DFT results

KRhSe₂ (P-3m1) by DFT (PBEsol) -> bulk modulus B0 59 GPa